First-principles data

According to SevenNet-0 (machine-learned potential), orthorhombic Ta2Nb2FePt [Cmmm, orthorhombic] (superlattice with a 2 + 2 repeat) has a Hill-averaged shear modulus G_H of 37.85 GPa, an E_VRH of 107.6 GPa, a ν_H of 0.422, a longitudinal acoustic velocity (polycrystalline average) of 4.596 km s⁻¹, a speed of sound (shear waves, polycrystal) of 1.691 km s⁻¹ and a Debye temperature (elastic) of 223.6 K.
At the MEAM (force field) level, Ni2MnFe [Pmma] (2 + 2 superlattice) (remark: not the ground state) shows a Hill-averaged shear modulus G_H of 66.39 GPa, an E_VRH of 176.1 GPa, a ν_H of 0.326, a longitudinal acoustic velocity (polycrystalline average) of 5.615 km s⁻¹, a speed of sound (shear waves, polycrystal) of 2.851 km s⁻¹ and a Debye temperature (elastic) of 420.3 K.